Simulation summary

## intermetallic Zr2NbMn9 [R-3m]
DFT (r2SCAN) results
nearest-neighbour Mn–Mn distance: 2.50 angstrom
minimum Zr–Mn interatomic distance: 2.90 angstrom
minimum Nb–Mn interatomic distance: 2.98 angstrom

## intermetallic CaNi2Zn5 [Immm]
DFT (r2SCAN) results
average volume of calcium atoms by Bader partitioning: 14.3 Å^3
average volume of nickel atoms by Bader partitioning: 16.3 Å^3
average volume of zinc atoms by Bader partitioning: 16.2 Å^3

## sodium scandium uranium sulfide (Na3ScU2S6) [C2/m]
hybrid DFT (HSE06) results
calculated direct gap Eg^dir: 0.59 eV

## calcium manganese chloride (CaMnCl6) [C2]
r2SCAN+U+rVV10 shifted to the HSE06 gap results
RI at 589 nm (vibration direction 41° from a): 2.23
n (E ∥ b, λ = 589 nm): 2.26
n (λ = 589 nm, E at 20° to c): 2.27

## strontium rhodium palladium antimonide (Sr3Rh2Pd2Sb4) [P-3m1]
r2SCAN+rVV10 results
atomic volume: 26 Å^3/atom

## C8H6Cl2HgN4 [P2/c]
r2SCAN+rVV10 results
hole DOS mass mdh: 6.5 m0
Nv at 300 K: 4.2e+20 per cm³
ΔE(VB1–VB2): 0.00 eV

## intermetallic HoCuAl [P-62m]
DFT (r2SCAN) results
imaginary part of the interband dielectric function at 3 eV: 13
imaginary part of the interband dielectric function at 5 eV: 6.7

## cesium lithium calcium chloride (Cs2LiCaCl5) [Cmc21]
r2SCAN+rVV10 results
minimum Li–Cl interatomic distance: 2.26 angstrom
minimum Ca–Cl interatomic distance: 2.65 angstrom
minimum Cs–Cl interatomic distance: 3.33 angstrom

## C16H16Cl2N4 [P-1]
r2SCAN+rVV10 results
atomic volume: 10 Å^3/atom

## tin bismuth antimonide (Sn4BiSb2) [R-3m]
r2SCAN+rVV10 results
volume-normalised absorption cross-section of a small spherical particle in water over 400–700 nm: 4.7 μm²/μm³
volume-normalised absorption cross-section of a small spherical particle in water over 700–1350 nm: 1.2 μm²/μm³

## intermetallic Nb2Ru3Al [Cmmm]
DFT (r2SCAN) results
ΔEf: -0.5 eV per atom

## intermetallic Rh3Ga2Al [P4/mmm]
DFT (r2SCAN) results
unscreened plasma frequency: 4.75 eV
square root of the mean-square Fermi velocity: 6.50 ×10⁵ m/s
electrical resistivity times electron MFP: 16.5 ×10⁻¹⁶ Ω m²
lowest plasma frequency ωp: 4.61 eV
maximum plasma frequency: 4.82 eV
figure of merit ρλ along the optimal transport axis: 16.2 ×10⁻¹⁶ Ω m²

## sodium bismuth tin sulfide (NaBiSnS3) [P21/m]
hybrid DFT (HSE06) results
calculated direct gap Eg^dir: 2.02 eV
calculated band gap in the presence of spin-orbit coupling: 1.45 eV
calculated min. direct gap (incl. SOC): 1.56 eV

## magnesium palladium platinum oxide (MgPdPt2O6) [Cmmm]
DFT (r2SCAN) results
average volume of magnesium atoms by Bader partitioning: 5.1 Å^3
average volume of palladium atoms by Bader partitioning: 15.3 Å^3
average volume of platinum atoms by Bader partitioning: 13.1 Å^3
average volume of oxygen atoms by Bader partitioning: 10.8 Å^3

## Ge2O12STa2 [Cc]
DFT (r2SCAN) results
3p orbital population per S atom (occupied states): 1.2
band center ε_3p − E_VBM of occupied S states: -6.86 eV
2p orbital population per O atom (occupied states): 4.9
band center ε_2p − E_VBM of occupied O states: -2.57 eV

## Mg6Rh2Ag [P-3m1]
DFT (r2SCAN) results
remark: metallic, and in good metals electrons carry most of the heat
Pugh's ratio B/G: 2.87
vl: 4.79 km s⁻¹
transverse speed of sound: 2.34 km s⁻¹
Debye velocity: 2.63 km s⁻¹
Debye temperature: 303 K
κL,min: 0.79 W m-1 K-1

## CeNa9S12Si4 [C2]
DFT (r2SCAN) results
E_above_hull: 0.0 meV atom⁻¹
cohesive energy (E_coh): 3.95 eV per atom
ρ_calc: 2.47 g/cc

## Hf2FeGe [P21/m]
r2SCAN with spin–orbit coupling results
MAE per unit volume: 3.18 MJ/m³
anisotropy energy E_ani: 1.4 meV per magnetic atom

## lithium iron iodide (Li2FeI4) [P-42m]
r2SCAN+U+rVV10 results
maximum sphere-projected spin moment: 3.61 Bohr magnetons

## NaAlNpO5 [C2/c]
r2SCAN+U results
atomic volume: 14 Å^3/atom

## AsCu2O7P [Cm]
hybrid DFT (HSE06) results
calculated direct gap Eg^dir: 4.27 eV

## erbium rhodium silicide (ErRh3Si2) [Imma]
DFT (r2SCAN) results
5d orbital population per Er atom (occupied states): 1.9
occupied Er 5d band center relative to the Fermi level: -2.98 eV
4d orbital population per Rh atom (occupied states): 8.4
occupied Rh 4d band center relative to the Fermi level: -3.17 eV
3p orbital population per Si atom (occupied states): 2.7
occupied Si 3p band center relative to the Fermi level: -4.40 eV

## rubidium uranium plutonium telluride (Rb3UPu2Te6) [C2/m]
r2SCAN+rVV10 results
me*: 10.00 m0

## euclase (AlBeHO5Si)
DFT (r2SCAN) results
effective mass of electrons at an angle of 5° to [101]: 0.46 m0
conduction-band effective mass along b: 0.49 m0
effective mass of electrons at an angle of 3° to [10−1]: 0.50 m0